Calculated properties

When CaMg₂PAs (P3m1) is calculated with PBEsol, the heat of formation is -1.0 eV/atom.